{"compound": "Pbca HfO2(011) on P3121 GeO2(10-10)", "method": "r2SCAN+rVV10", "smallest cross-interface atomic separation [Å]": 1.75, "dipole-induced potential shift at the interface [eV]": -2.88}
{"compound": "RuB2(001) [Pmmn]/MgSb2O6(001) [P42/mnm]", "method": "r2SCAN+rVV10", "smallest cross-interface atomic separation [Å]": 1.96, "dipole-induced potential shift at the interface [eV]": -2.32}
{"compound": "NiSb(10-11) [P63/mmc]/MgO(100) [Fm-3m]", "method": "r2SCAN+rVV10", "smallest cross-interface atomic separation [Å]": 1.97, "dipole-induced potential shift at the interface [eV]": 1.43}
{"compound": "FeRh(100) [Pm-3m]/MgO(100) [Fm-3m]", "method": "r2SCAN+rVV10", "smallest cross-interface atomic separation [Å]": 2.26, "dipole-induced potential shift at the interface [eV]": 1.76}